When the Hf_Al–Hf_Al center in wurtzite aluminum nitride (charge +1, spin 1/2, about Cs symmetry, nucleus: N with 3 Al at 1.88 to 1.89 Å and 1 Hf at 2.08 Å, 2.08 Å from the atom with the most spin, mean of 2 alike) is calculated with HSE06, the p-projected spin magnetization within the atom's PAW sphere is 0.015 electrons. When the Al_Si–Ge_Si center in alpha-quartz silica (μ_tot(q = +1) = 2 μB, μ_tot(q = 0) = 1 μB, q = +1 in a metastable atomic configuration) is calculated with DD-r2SCAN (remark: the pair isn't bound at some charges; such values missed their lab check), the Eem^vert (e⁻ capture, initial q = +1) is 7.16 eV, the E_abs for electron photoemission to the conduction band from q = 0 (vertical) is 10.34 eV, the vertical optical emission energy, defect to valence band, charge 0 before capture is 0.24 eV and the Franck-Condon photoionization energy for hole release from charge +1 is 3.42 eV. When a gain peak (mostly the C-C stretch of CH3 bonded to C) in the infrared difference spectrum (after less before, reacting groups only, field normal to the surface, 20 cm-1 line width) of the step Hf(NEtMe)4 → Hf(NEtMe)3* + NEtMe* on bare p(2x2) Ge(100) slab with buckled Ge–Ge dimers (1.3 nm² surface cell) is calculated with r2SCAN+rVV10 (remark: the product may have lower forms), the harmonic frequency is 1043 cm-1. When the fifth transition state in the aqueous cleavage of the Si-H bond of SiH2(NH2)-H (a cluster model of hydrogen-rich nitride or polysilazane) by F⁻ (3 further explicit waters, etchant at 1 mol/L, associative path; at this point: 2 H transfers) is calculated with B3LYP-D4/C-PCM, the r(Si–H_leaving) is 5.141 Å and the magnitude of the unstable-mode frequency is 1324 cm-1. When the reaction Ni(CH3N(CH3)CH2CHN(CH3)CH3)Cl2* → NiCl2* + CH3N(CH3)CH2CHN(CH3)CH3* on Ni-terminated δ-Ni2Si(100) (axes b < a < c) is calculated with optB88-vdW//rev-vdW-DF2 (remark: the same calculation in rev-vdW-DF2 missed its lab check), the forward barrier Ea,fwd, referenced to the adsorbed reactant is 0.04 eV. We ran PBE0-D3(BJ)/SMD//B3LYP-D4 on Si–O bond cleavage in Si(OH)3-OSi(OH)3 (a cluster model of SiO2) by HF in aqueous solution (with 1 additional explicit H₂O, etchant 1 mol/L, alternative associative mechanism, not the lowest-barrier path found) (remark: this method missed its lab check) and found that its Δ‡G at 25 °C (greatest increase from the reactants or any preceding local minimum) is 74.7 kJ/mol. We ran harmonic transition-state theory on RPBE//rev-vdW-DF2 on the step Ta(CH3)3Cl2* + H* → Ta(CH3)2Cl2* + CH4* on Al-terminated Al3Ta(110) at a pre-existing H coverage of 17.2 per nm² (supercell area of 1.4 nm²) (remark: the surface itself rearranges; the layer rearranges into a higher form than its reference, and a lower one may exist; the barrier may be too high, as the path starts above the reactants' lowest state; the search may have missed a lower arrangement of the layer; may include a further rebuilding of the surface; may be too fast, as any rise to the separated fragments isn't counted) and found that its log10 of the forward rate constant in s⁻¹ at 200 °C, per site at unit coverages is -10.3, its log10 of the forward rate constant in s⁻¹ at 300 °C, per site at unit coverages is -6.2 and its log10 of the forward rate constant in s⁻¹ at 400 °C, per site at unit coverages is -3.3. We ran harmonic transition-state theory on optB88-vdW//rev-vdW-DF2 on Pt(CH3)2(CO)* dissociation into Pt(CH3)(CO)* and CH3* on Pt(111) (remark: the same calculation in rev-vdW-DF2 missed its lab check on barriers) and found that its log10 of the forward rate constant in s⁻¹ at 200 °C is 7.2, its log10 of the forward rate constant in s⁻¹ at 300 °C is 8.2, its log10 of the forward rate constant in s⁻¹ at 400 °C is 8.8 and its log10 of the reverse rate constant in s⁻¹ at 300 °C, per site at unit coverages is 5.1. When the etch step *TaO + *F → TaOF(g) (the Ta is an adatom, and takes F from the terrace) on Ta(110) + 0.8 F nm⁻² (terrace) (1.23 nm² supercell) is calculated with r2SCAN+rVV10, the ZPE correction to the activation energy is 0.00 eV and the ΔE_ZPE for the reaction to the separated products is -0.02 eV. When a Si atom (bonded to 3 O at 1.71 Å and 1 Hf at 3.13 Å; 1.3 Å from the defect's centre; 1.6 Å into the amorphous SiO2 from the Si/SiO2 interface at the channel's upper face) at an O vacancy (charge 0; 2.2 Å into the amorphous SiO2 from the SiO2/HfO2 interface nearest the channel's upper face) in a stack of HfO2/SiO2/(110) Si heterostructure is calculated with PBEsol ΔSCF on HSE06 geometries (remark: atoms' shifts narrowly missed their lab check; one small model of the interface; the frozen core made Si's shifts 12% too large in test molecules; includes this model's interface dipole), the Si 2p CLS vs. the average BE inside defect-free Si is 1.40 eV, the ΔE_init(Si 2p) relative to the mean binding energy inside the defect-free Si is 0.34 eV and the total minus initial-state Si 2p binding energy shift, both relative to the interior average of the defect-free Si is 1.06 eV. We ran r²SCAN on a metal with a share of the trapped electrons at an O vacancy holding one H (charge -1; with two electrons trapped on metals) in am-InGaZnO4 (remark: such values missed their lab check; a learned potential made the glass; some sites may ionize in a larger cell; some sites include a lasting rearrangement of the glass; most sites are probably less stable than at charge +1) and found that its average absolute quadrupolar coupling constant C_Q of Zn-67, 5 sites bonded to 4 O is 13.3 MHz. We ran ωB97M-V//ωB97X-D3(BJ) on the gas-phase dissociation YEt2(OH)⁺ (rearranged) → YEt2⁺ + OH (remark: not checked against measurements) and found that its dissociation energy D_0 is 3.63 eV. We ran LAK on r2SCAN geometries on a Zn atom (neighbours O at 1.96 and 1.97 Å; H at 1.64 Å; nearest metal Zn at 2.73 Å; 1.47 Å from the defect) at an O vacancy with one H 2.3 Å away (charge -1; as H on metal; the missing O was bonded to 1 In and 2 Zn; the metals nearest to the vacant site are Zn at 1.5 Å, Zn at 1.6 Å, In at 1.8 Å, In at 3.0 Å and In at 3.7 Å) in a-InZnO (In:Zn = 5:1) (remark: such values missed their lab check; a learned potential made the glass; it may ionize in a larger cell; metals trap two of the electrons, and in HSE06 such forms are almost never as stable as charge +1) and found that its ⁶⁷Zn quadrupole coupling constant (C_Q) is 7.9 MHz and its asymmetry parameter η of the electric field gradient tensor is 0.85. When an O atom (bonded to 4 In; to 3 In without the defect; 2.56 Å from the defect) at an O vacancy with one H 3.4 Å away (charge -1; as H on metal; the missing O was bonded to 3 In and 1 Zn; the metals nearest to the vacant site are Zn at 1.6 Å, In at 1.9 Å, In at 1.9 Å, In at 2.8 Å and In at 3.4 Å) in a-InZnO (In:Zn = 1:1) is calculated with LAK on r2SCAN geometries (remark: such values missed their lab check; a learned potential made the glass; it may ionize in a larger cell; metals trap two of the electrons, and in HSE06 such forms are almost never as stable as charge +1), the ¹⁷O NMR quadrupolar coupling parameter C_Q is 2.20 MHz. When the reaction NH3* → NH2* + H* on Ru(0001) precovered with 2.9 CH2CHCH2 per nm² (1.02 nm² cell) is calculated with harmonic transition-state theory on optB88-vdW//rev-vdW-DF2 (remark: the same calculation in rev-vdW-DF2 missed its lab check on clean surfaces' barriers; any barrier to entering the layer is left out), the log10 of the reactive sticking probability at 300 °C, assuming no blocking by the layer is -4.6. When the reaction Al(hfac)(CH3)2* → Al(hfac)(CH3)* + CH3* on Al/Cu-terminated θ-CuAl2(101) (hfac: hexafluoroacetylacetonate) is calculated with RPBE//rev-vdW-DF2 (remark: the barrier may be far too high, as the top wasn't joined to the reactant; no saddle, as the path falls straight to the products; the reactant is unbound in this method, so this means little), the E_max(proposed path) − E(adsorbed reactant) is 0.87 eV. We ran rev-vdW-DF2 on the saddle-point configuration for an inward O hop at the (Si,Ti)-terminated TiSi(210) surface (axes b < c < a, the most weakly bound atom of an adsorbed layer of 10.3 O atoms/nm² (10 per cell), with the others left on the surface, between its most stable site up to 2.15 Å deep and that 2.15 to 4.3 Å deep) and found that its height of O relative to the top atomic plane of the clean surface is -2.84 Å, its closest oxygen–silicon contact distance is 1.66 Å, its closest oxygen–titanium contact distance is 1.94 Å, its distance between O and its nearest O neighbour in the adsorbed layer is 2.53 Å and its Bader charge on O is -1.50 e. We ran PBEsol on Mn substitution for Ti at the (113) TB of C54 TiSi2 (one solute atom per 0.72 nm², Miller indices for the setting with short a, intermediate b and long c) (remark: not checked against measurements; the fracture surfaces are metastable) and found that its Rice-Wang embrittlement energy per solute atom, signed negative for embrittlers and positive for cohesion enhancers, solute at its lowest-energy site on either fracture surface is 0.47 eV. We ran LAK on r2SCAN geometries on a Ga atom (bonded to 4 O; 2.71 Å from the defect) at an O vacancy (charge +2; the missing O was bonded to 1 In and 2 Ga; nearest metals Ga at 2.2 Å, In at 2.3 Å, Ga at 2.7 Å, Ga at 2.9 Å and Ga at 3.3 Å) in a-InGaO (In:Ga = 1:5) (remark: such values missed their lab check; a learned potential made the glass) and found that its gallium-71 quadrupolar coupling C_Q is 20.3 MHz. When the band of the bend of CH bonded to two C and two Mo (mixed with the bend of CH bonded to two C and Mo; C-C stretch of CH bonded to two C and two Mo; the 6th highest in wavenumber of 7 such; 2 modes per cell) at the reacting site after the step RuCp2 → Ru(C5H5)* + C5H5* on Mo(110) (clean) (1.1 nm² surface cell) is calculated with r2SCAN+rVV10 (remark: the product may have lower forms), the contribution of the assigned motion to the band is 56 %. We ran r2SCAN + defect scattering theory on the N_i–V_Mo center in pentamolybdenum trisilicide (No. 140) (vacancy on the 16k Mo site, in a hole beside the vacant site) (remark: not checked against measurements) and found that its isotropic average of the dilute-limit defect resistivity per at.% is 58.5 μΩ cm per at.%, its a-axis residual resistivity per atomic percent in the dilute limit is 56.7 μΩ cm per at.% and its specific residual resistivity along the c axis (dilute limit) is 62.2 μΩ cm per at.%. We ran r2SCAN molecular dynamics on the aluminum recoil atom in aluminum antimonide (No. 216) (144-atom simulation box at 0 K, individual trajectory at recoil energy 9.95 eV, 4 bonded Sb neighbours, impulse along [-1 1 0.2] at 43° to the direction towards one of them, Al atom 4.3 Å forward along the recoil axis and 0.6 Å off it) and found that its displacement of the primary knock-on atom from its lattice site at 3.98 fs is 0.33 Å, its displacement of the primary knock-on atom from its lattice site at 5.35 fs is 0.45 Å, its displacement of the primary knock-on atom from its lattice site at 8.15 fs is 0.67 Å, its displacement of the primary knock-on atom from its lattice site at 11.1 fs is 0.89 Å, its displacement of the primary knock-on atom from its lattice site at 15.92 fs is 1.22 Å and its displacement of the primary knock-on atom from its lattice site at 24.42 fs is 1.73 Å. When a Si dangling bond (backed by three C) with added Br near the interface of nitrided SiO2 on the polar faces of 4H-SiC (interface 1 of nitrided SiO2 on Si-face 4H-SiC (0001), 0.7 Å into the 4H-SiC) is calculated with r²SCAN (remark: one site in one model; the site was built around H, so may be tight; a lower structure may be missing; its depth differs with its charge; not checked against measurements), the defect passivation energy (products minus reactants) for a molecular Br2 reservoir, with EF midway between the VBM and CBM of 4H-SiC is -2.27 eV and the HBr-based passivation reaction energy with 1/2 H2 by-product (negative if exothermic), Fermi energy at mid-gap of 4H-SiC is -1.73 eV. When the reaction Mg-O + NH3 → Mg-NH2 + H-O of one molecule with one Mg-O bond in amorphous MgSiO3 (at one 1.91 Å bond picked for a low transition state, with the attacked Mg bonded to 5 O, and the leaving O to 1 Si and 2 Mg at angles of 88° and 170° to the bond, at the transition state) is calculated with r2SCAN+rVV10 (remark: a learned potential made the glass; other bonds change too; the attacked bond doesn't fully break), the imaginary-mode wavenumber with the rest of the host held rigid is 385 cm-1, the Mg(attacked)–O(leaving) distance is 2.24 Å, the internuclear distance r between the attacked magnesium and the nitrogen of the attacking molecule is 2.17 Å, the internuclear distance r from the transferred H to the N of the attacking molecule is 1.76 Å and the distance between the leaving O and the transferred H is 0.98 Å. We ran optB88-vdW//rev-vdW-DF2 on the reaction Pt(CH3)3(Cp)* → Pt(CH3)2(Cp)* + CH3* on Si-terminated PtSi(011) (axes b < a < c) precovered with 17.7 Pt per nm² (supercell area of 1.58 nm²) (remark: the same calculation in rev-vdW-DF2 missed its lab check on clean surfaces' barriers; the barrier may be far too high, as the path may not begin at the reactant's lowest pose; it binds differently on the clean surface) and found that its ΔEa,app (covered − clean), with gas-phase reference states is -0.50 eV. We ran r2SCAN+rVV10 on one HF molecule in GeO2 in non-crystalline form (lowest-energy site in one cell, centered 2.63 Å from the nearest atom of the pristine glass, shortest contact H–O 1.72 Å) (remark: not checked against measurements; a learned potential made the glass) and found that its insertion energy (from the gas phase, negative when bound) is -0.79 eV and its change in zero-point energy on dissolution is 0.07 eV. We ran r²SCAN on silver (No. 225) (tensile loading in the [211] direction, uniaxial stress state) (remark: past the first instability in r2SCAN) and found that its ΔV/V0 at 10% tensile strain is 3.3 %, its ΔV/V0 at 12.5% tensile strain is 4.1 %, its ΔV/V0 at 15% tensile strain is 4.9 %, its ΔV/V0 at 17.5% tensile strain is 5.7 % and its ΔV/V0 at 20% tensile strain is 6.4 %. We ran r²SCAN on Zn-substituted SiGe (F-43m, Ge-site dopant fraction 6.25%, dopant concentration 1.5×10²¹ cm⁻³) (ordered alloy, neutral dopants in a periodic supercell, undoped r2SCAN lattice parameters) (remark: not checked against measurements) and found that its (E_VBM − EF)_SOC − (E_VBM − EF)_noSOC for the rigid-band pristine host with the same number of holes is 0.057 eV. We ran r²SCAN on tetragonal (P42/nmc) Hf0.5Zr0.5O2 with La on 6.25% of the cation sites, compensating vacancies on 1.56% of the O sites and uncompensated vacancies on 1.56% of the O sites (stress-free, one quasi-random Hf15Zr15La2O62 cell) (remark: not checked against measurements; the tetragonal cell is distorted, and is tetragonal only on average) and found that its intermediate pseudocubic lattice constant is 5.123 Å and its pseudocubic long-axis length is 5.220 Å. When a substrate-free layer, 1.82 nm thick, parallel to the (001) plane of hafnium disilicide (No. 63) (number of atomic layers: 10, T: 300 K, transport axis: [100]) is calculated with PBEsol on rescaled r2SCAN geometries (remark: not checked against measurements), the ballistic Landauer conductance per unit width at μ − EF = -0.2 eV is 8.02 G₀/nm, the ballistic Landauer conductance per unit width at μ − EF = -0.1 eV is 7.49 G₀/nm, the ballistic Landauer conductance per unit width at μ − EF = +0.1 eV is 5.14 G₀/nm and the ballistic Landauer conductance per unit width at μ − EF = +0.2 eV is 4.03 G₀/nm. When the Mg_Si–P_C center in 4H-silicon carbide (No. 186) (on the quasi-cubic site of C and the quasi-cubic site of Si, net spin 3 μB at charge +2 and 2 μB at charge +1) is calculated with HISS (remark: the spin is unsure; such values missed their lab check), the photoluminescence linewidth at 0 K for recombination of a conduction-band electron with the defect in charge state +2 is 0.43 eV. When In vacancy at the In-type core of a perfect 60-degree dislocation in indium phosphide (No. 216) (Burgers vector 1/2⟨110⟩, line along ⟨110⟩, glide plane (111), core structure: glide set, with a 5/7 ring and a single period, one defect per 16.7 Å of line) is calculated with r²SCAN (remark: a neighbour fills the vacancy at the core or in the bulk), the distance of the lowest-energy site from the dislocation core centre, charge state -1 is 3.4 Å.